DFT results

At the r2SCAN meta-GGA level, Hf on the Sb site (Hf(Sb)) in permingeatite (Cu3SbSe4) (substituted fraction x = 1/4) shows a density of states within about 0.4 eV of the Fermi level of 0.398 states/eV per atom.
At the rVV10 level, Sb on the Ta site (Sb(Ta)) in rhombohedral TaMoS4 [R3m] (substituted fraction x = 1/4) (remark: doubtful) shows a density of states within about 0.4 eV of the Fermi level of 0.250 states/eV per atom.
At the r2SCAN meta-GGA level, Ge on the Pd site (Ge(Pd)) in L10 MnPd (substituted fraction x = 1/16) shows a density of states within about 0.4 eV of the Fermi level of 0.372 states/eV per atom, a net spin moment of the cell of 0.000 μB and a largest spin moment on one atom of 4.218 μB.
At the GGA-PBEsol level, tetragonal BaCoGe [P4/nmm] shows a density of states within about 0.4 eV of the Fermi level of 0.796 states/eV per atom.